ZnIn₂Te₂Se₂ [C2, no. 5] | r2SCAN+rVV10 (remark: without LO-TO splitting) | top optical phonon 201 cm-1
Tl₂TcF₆ [P3̄m1, no. 164] | DFT-r2SCAN (remark: without LO-TO splitting) | top optical phonon 586 cm-1
Cu₃(OH)₂F₄ [P2₁/c, no. 14] | DFT-r2SCAN (remark: without LO-TO splitting) | top optical phonon 3340 cm-1
BaMnF₆ [R3̄m, no. 166] | r2SCAN+U (remark: has imaginary modes; without LO-TO splitting) | top optical phonon 612 cm-1
Ho2O2(CN2) [P-3m1] | DFT-r2SCAN (remark: without LO-TO splitting) | top optical phonon 2137 cm-1
Ba2CrWO6 [I4/mmm] | r2SCAN+U (remark: without LO-TO splitting) | top optical phonon 804 cm-1
SrVTeO₆ [P312, no. 149] | DFT-r2SCAN (remark: without LO-TO splitting) | top optical phonon 691 cm-1
barium tetragermanate-type BaSi₄O₉ [P321, no. 150] | DFT-r2SCAN (remark: without LO-TO splitting) | top optical phonon 1075 cm-1
Co2FeF8 [Fmm2] | r2SCAN+U (remark: has imaginary modes; without LO-TO splitting) | top optical phonon 572 cm-1
Na₂CrO₄ [Cmcm, no. 63] | DFT-r2SCAN (remark: without LO-TO splitting) | top optical phonon 980 cm-1
Zr(HPO₃)₂ [P3̄, no. 147] | r2SCAN+rVV10 (remark: without LO-TO splitting) | top optical phonon 2541 cm-1
eta-AuSn₄ [Ccce, no. 68] | DFT-r2SCAN (remark: without LO-TO splitting) | top optical phonon 137 cm-1
SrCa₃S₄ [Cmmm, no. 65] | DFT-r2SCAN (remark: without LO-TO splitting) | top optical phonon 275 cm-1
K₃PdH₅ [P4/mbm, no. 127] | DFT-r2SCAN (remark: without LO-TO splitting) | top optical phonon 1918 cm-1
Sr₃CaIrO₆ [R3̄c, no. 167] | PBEsol+U (remark: without LO-TO splitting) | top optical phonon 610 cm-1
Ca₂BiCrO₆ [Cmc2₁, no. 36] | r2SCAN+U (remark: without LO-TO splitting) | top optical phonon 849 cm-1
MgPtF6 [R-3] | DFT-r2SCAN (remark: without LO-TO splitting) | top optical phonon 636 cm-1
alphaII-VO(PO₄) | r2SCAN+rVV10 (remark: without LO-TO splitting) | top optical phonon 1128 cm-1
SrCu6P2 [P4/mmm] | DFT-r2SCAN (remark: without LO-TO splitting) | top optical phonon 328 cm-1
RbPt₂Se₃ [R3̄m, no. 166] | r2SCAN+rVV10 (remark: without LO-TO splitting) | top optical phonon 228 cm-1
Cs₃NiF₇ [P4/mbm, no. 127] | r2SCAN+U (remark: without LO-TO splitting) | top optical phonon 655 cm-1
SbAsF₈ [P2₁/m, no. 11] | r2SCAN+rVV10 (remark: has imaginary modes; without LO-TO splitting) | top optical phonon 715 cm-1
SrPd4O8 [R-3m] | DFT-r2SCAN (remark: without LO-TO splitting) | top optical phonon 573 cm-1
Y₂CBr₂ [R3̄m, no. 166] | r2SCAN+rVV10 (remark: without LO-TO splitting) | top optical phonon 514 cm-1
LiClO₄·H₂O [C2/c, no. 15] | DFT-r2SCAN (remark: without LO-TO splitting) | top optical phonon 3693 cm-1
NiGaCrO₄ [P4₁22, no. 91] | r2SCAN+U (remark: without LO-TO splitting) | top optical phonon 729 cm-1
Sr₃YCr₂O₈ [P1, no. 1] | r2SCAN+U (remark: without LO-TO splitting) | top optical phonon 735 cm-1
Cr3MoSe8 [Pm] | r2SCAN+rVV10 (remark: without LO-TO splitting) | top optical phonon 349 cm-1
Ca₃EuBr₈ [R3̄m, no. 166] | r2SCAN+rVV10 (remark: without LO-TO splitting) | top optical phonon 246 cm-1
SrSn₂Cl₆·5H₂O [C2/c, no. 15] | r2SCAN+rVV10 (remark: without LO-TO splitting) | top optical phonon 3677 cm-1
Cu2GaCrO4 [P-3m1] | r2SCAN+U (remark: without LO-TO splitting) | top optical phonon 758 cm-1
SrLa4ON4 [I4/m] | DFT-r2SCAN (remark: has imaginary modes; without LO-TO splitting) | top optical phonon 402 cm-1